Computed values

reaction Ta(CH3)3Cl2(g) + H2(g) → Ta(s) + 3 CH3(g) + 2 HCl(g)
functional: RPBE//rev-vdW-DF2
remark: this method missed its lab check, putting depositions too far uphill
electronic energy of reaction: 6.05 eV
reaction Gibbs energy at 200 °C with all gaseous species at partial pressures of 1 bar: 3.77 eV
reaction Gibbs energy at 300 °C with all gaseous species at partial pressures of 1 bar: 3.35 eV
reaction Gibbs energy at 400 °C with all gaseous species at partial pressures of 1 bar: 2.93 eV

reaction 3 IrCl(CO)3(g) + 13/4 Si2H6(g) → Ir3Si5(s) + 3/2 SiCl2(g) + 9 CO(g) + 39/4 H2(g)
functional: RPBE//rev-vdW-DF2
remark: this method missed its lab check, putting depositions too far uphill
electronic energy of reaction: 0.77 eV
reaction Gibbs energy at 200 °C with all gaseous species at partial pressures of 1 bar: -7.94 eV
reaction Gibbs energy at 300 °C with all gaseous species at partial pressures of 1 bar: -9.56 eV
reaction Gibbs energy at 400 °C with all gaseous species at partial pressures of 1 bar: -11.19 eV

the reaction RuF5(g) + 5/3 NH3(g) → Ru(s) + 5/6 N2(g) + 5 HF(g)
functional: optB88-vdW//rev-vdW-DF2
remark: this method missed its lab check, putting depositions too far uphill
electronic energy of reaction: -2.72 eV
reaction Gibbs energy at 200 °C with all gaseous species at partial pressures of 1 bar: -4.81 eV
reaction Gibbs energy at 300 °C with all gaseous species at partial pressures of 1 bar: -5.21 eV
reaction Gibbs energy at 400 °C with all gaseous species at partial pressures of 1 bar: -5.61 eV

reaction 74/7 Ni2Si(s) + Ni(tmeda)Cl2(g) → 5/7 Ni31Si12(s) + 1/2 Si3N4(s) + 2 C(s) + 1/2 SiCl4(g) + 4 CH4(g), tmeda: tetramethylethylenediamine
functional: r2SCAN+rVV10//rev-vdW-DF2
remark: this method missed its lab check, putting depositions too far uphill
electronic energy of reaction: -4.49 eV
reaction Gibbs energy at 200 °C with all gaseous species at partial pressures of 1 bar: -7.23 eV
reaction Gibbs energy at 300 °C with all gaseous species at partial pressures of 1 bar: -7.71 eV
reaction Gibbs energy at 400 °C with all gaseous species at partial pressures of 1 bar: -8.18 eV

reaction Ti(C6H6)2(g) + 1/2 [AlI3]2(g) + 3/2 H2(g) → TiAl(s) + 2 C6H6(g) + 3 HI(g)
functional: RPBE//rev-vdW-DF2
remark: this method missed its lab check, putting depositions too far uphill
electronic energy of reaction: 1.74 eV
reaction Gibbs energy at 200 °C with all gaseous species at partial pressures of 1 bar: 0.28 eV
reaction Gibbs energy at 300 °C with all gaseous species at partial pressures of 1 bar: 0.00 eV
reaction Gibbs energy at 400 °C with all gaseous species at partial pressures of 1 bar: -0.28 eV

reaction Al3Ti(s) + Ti(CH3)Cl3(g) → TiAl2(s) + TiC(s) + 1/2 [AlCl3]2(g) + 3/2 H2(g)
functional: optB88-vdW//rev-vdW-DF2
remark: this method missed its lab check, putting depositions too far uphill
electronic energy of reaction: -1.38 eV
reaction Gibbs energy at 200 °C with all gaseous species at partial pressures of 1 bar: -1.94 eV
reaction Gibbs energy at 300 °C with all gaseous species at partial pressures of 1 bar: -2.00 eV
reaction Gibbs energy at 400 °C with all gaseous species at partial pressures of 1 bar: -2.07 eV

the reaction 2 NiSi(s) + Si2H6(g) → 2 NiSi2(s) + 3 H2(g)
functional: RPBE//rev-vdW-DF2
remark: not checked against measurements
electronic energy of reaction: -0.16 eV
reaction Gibbs energy at 200 °C with all gaseous species at partial pressures of 1 bar: -1.17 eV
reaction Gibbs energy at 300 °C with all gaseous species at partial pressures of 1 bar: -1.35 eV
reaction Gibbs energy at 400 °C with all gaseous species at partial pressures of 1 bar: -1.54 eV

reaction TiCl₄(g) + 2 Si₂H₆(g) → TiSi₂(s) + 2 SiCl₂(g) + 6 H₂(g)
functional: RPBE//rev-vdW-DF2
remark: this method missed its lab check, putting depositions too far uphill
electronic energy of reaction: 2.70 eV
reaction Gibbs energy at 200 °C with all gaseous species at partial pressures of 1 bar: -0.29 eV
reaction Gibbs energy at 300 °C with all gaseous species at partial pressures of 1 bar: -0.85 eV
reaction Gibbs energy at 400 °C with all gaseous species at partial pressures of 1 bar: -1.41 eV

the reaction MoHCp(CO)3(g) + 1/4 CH3CH(CH3)OH(g) → Mo(s) + 1/4 CH3C(CH3)O(g) + 13/8 CH2CHCCH(g) + 3/2 CO2(g)
functional: RPBE//rev-vdW-DF2
remark: this method missed its lab check, putting depositions too far uphill
electronic energy of reaction: 2.56 eV
reaction Gibbs energy at 200 °C with all gaseous species at partial pressures of 1 bar: 0.84 eV
reaction Gibbs energy at 300 °C with all gaseous species at partial pressures of 1 bar: 0.49 eV
reaction Gibbs energy at 400 °C with all gaseous species at partial pressures of 1 bar: 0.14 eV

reaction 4 RhSi(s) + RhCp(CO)2(g) → Rh5Si3(s) + SiO2(s) + 23/4 C(s) + 5/4 CH4(g)
functional: optB88-vdW//rev-vdW-DF2
remark: this method missed its lab check, putting depositions too far uphill
electronic energy of reaction: -8.09 eV
reaction Gibbs energy at 200 °C with all gaseous species at partial pressures of 1 bar: -7.65 eV
reaction Gibbs energy at 300 °C with all gaseous species at partial pressures of 1 bar: -7.57 eV
reaction Gibbs energy at 400 °C with all gaseous species at partial pressures of 1 bar: -7.48 eV

reaction Co(acac)2(g) + 2 SiH3CH3(g) → CoSi2(s) + 2 C2H4(g) + 2 C2H2(g) + 4 CO(g) + 7 H2(g), acac: acetylacetonate
functional: r2SCAN+rVV10//rev-vdW-DF2
remark: this method missed its lab check, putting depositions too far uphill
electronic energy of reaction: 12.82 eV
reaction Gibbs energy at 200 °C with all gaseous species at partial pressures of 1 bar: 3.44 eV
reaction Gibbs energy at 300 °C with all gaseous species at partial pressures of 1 bar: 1.79 eV
reaction Gibbs energy at 400 °C with all gaseous species at partial pressures of 1 bar: 0.14 eV

the reaction Ir(Me-amd)(CO)2(g) + 1/2 [AlI3]2(g) → IrAl(s) + CH3NC(CH3)NCH2(g) + 2 CO(g) + 1/2 H2(g) + 3/2 I2(g), Me-amd: N,N'-dimethylacetamidinate
functional: r2SCAN+rVV10//rev-vdW-DF2
remark: this method missed its lab check, putting depositions too far uphill
electronic energy of reaction: 4.23 eV
reaction Gibbs energy at 200 °C with all gaseous species at partial pressures of 1 bar: 1.71 eV
reaction Gibbs energy at 300 °C with all gaseous species at partial pressures of 1 bar: 1.26 eV
reaction Gibbs energy at 400 °C with all gaseous species at partial pressures of 1 bar: 0.80 eV

the reaction Mo((CH3)3CN)2(N(CH3)2)2(g) + 2 SiH4(g) → MoSi2(s) + 2 CH3C(CH2)CH3(g) + 2 CH3NCH2(g) + 6 H2(g) + N2(g)
functional: rev-vdW-DF2
remark: this method missed its lab check, putting depositions too far uphill
electronic energy of reaction: 2.15 eV
reaction Gibbs energy at 200 °C with all gaseous species at partial pressures of 1 bar: -3.83 eV
reaction Gibbs energy at 300 °C with all gaseous species at partial pressures of 1 bar: -4.90 eV
reaction Gibbs energy at 400 °C with all gaseous species at partial pressures of 1 bar: -5.98 eV

the reaction Ni(CH2CHCH2)Cp(g) + AlI3(g) → NiAl(s) + 8/5 CpH(g) + 13/10 I2(g) + 2/5 HI(g)
functional: RPBE//rev-vdW-DF2
remark: this method missed its lab check, putting depositions too far uphill
electronic energy of reaction: 1.27 eV
reaction Gibbs energy at 200 °C with all gaseous species at partial pressures of 1 bar: 0.45 eV
reaction Gibbs energy at 300 °C with all gaseous species at partial pressures of 1 bar: 0.30 eV
reaction Gibbs energy at 400 °C with all gaseous species at partial pressures of 1 bar: 0.15 eV

the reaction 1/2 [RhCl(PF3)2]2(g) + 1/6 B2H6(g) → Rh(s) + 1/3 BCl3(g) + 2 PF3(g) + 1/2 H2(g)
functional: rev-vdW-DF2
remark: this method missed its lab check, putting depositions too far uphill
electronic energy of reaction: 0.59 eV
reaction Gibbs energy at 200 °C with all gaseous species at partial pressures of 1 bar: -1.20 eV
reaction Gibbs energy at 300 °C with all gaseous species at partial pressures of 1 bar: -1.52 eV
reaction Gibbs energy at 400 °C with all gaseous species at partial pressures of 1 bar: -1.85 eV

the reaction Rh(acac)3(g) + AlI3(g) + 12 H2(g) → RhAl(s) + 15/2 C2H4(g) + 6 H2O(g) + 3 HI(g), acac: acetylacetonate
functional: rev-vdW-DF2
remark: this method missed its lab check, putting depositions too far uphill
electronic energy of reaction: 1.52 eV
reaction Gibbs energy at 200 °C with all gaseous species at partial pressures of 1 bar: -0.69 eV
reaction Gibbs energy at 300 °C with all gaseous species at partial pressures of 1 bar: -1.39 eV
reaction Gibbs energy at 400 °C with all gaseous species at partial pressures of 1 bar: -2.04 eV